DFT results

r2SCAN meta-GGA gives a 2D slab of HfZrP2ICl (remark: doubtful: it includes the strain energy of another functional's geometry) an enthalpy of mixing from the two-dimensional end members HfZrP2Cl2 and HfZrP2I2 of the same structure type of 1.653 meV per atom.